We ran GAM on HfGe2 [Fddd] and found that its density of states within about 0.2 eV of the Fermi level is 0.323 states/eV per atom.
When ZrTi3C2 [Pm] is calculated with r2SCAN, the density is 5.036 g/cm³, the mean distance to the nearest neighbour is 2.137 Å, the lattice constant a is 5.301 Å, the lattice constant b is 3.147 Å, the lattice constant c is 5.444 Å and the β of the conventional cell is 110.0 °.